Computed values

Task: estimate the r2SCAN+rVV10 result for one Ne atom in vitreous La₂Si₂O₇ (at one cell's bottleneck, in a ring of 2 La, 3 Si and 5 O atoms, centred 0.88 Å from the nearest atom of the undisturbed glass, closest contact Ne to Si 2.48 Å) (remark: a learned potential made the glass; bonds of the glass change).
Answer: jump length across the barrier 5.2 angstrom, Δr_max of the glass atoms (initial to final state of the jump) 1.6 angstrom, Em of that single hop from its higher-energy site (coarser settings) 1.21 eV and ETS − E(deeper site) for that single hop at coarser settings 1.34 eV